{"compound": "MgTiNiPt", "space_group": "F-43m", "method": "r2SCAN", "sizes of spin moments (with spin-orbit coupling, Ni) [μB]": 0.64}